Computed values

We ran PBEsol on HSE06 geometries on Cu on Si's site in alpha-quartz SiO2 (space group P3221) (charge +1, spin 2, about C2 symmetry, nucleus: O with 2 Si at 1.59 to 1.63 Å, 4.22 Å from the atom with the most spin, mean of 2 alike) (remark: a lower, rearranged state exists) and found that its isotropic ¹⁷O hyperfine coupling a is -1.10 MHz, its axial ¹⁷O hyperfine coupling b (A∥ = a + 2b) is -2.80 MHz, its quadrupole coupling eQVzz/h of ¹⁷O is -4.44 MHz and its net spin on the atom (in its Voronoi cell) is 0.071 electrons.
We ran PBEsol on HSE06 geometries on the point defect Mn_{Hf} in monoclinic HfO₂ (charge 0, spin 3/2, about C1 symmetry, nucleus: O with 1 Mn at 1.86 Å and 2 Hf at 2.08 to 2.09 Å, 1.86 Å from the atom with the most spin) and found that its isotropic ¹⁷O hyperfine coupling a is -0.30 MHz, its axial ¹⁷O hyperfine coupling b (A∥ = a + 2b) is 4.13 MHz, its quadrupole coupling eQVzz/h of ¹⁷O is -4.51 MHz and its net spin on the atom (in its Voronoi cell) is 0.017 electrons.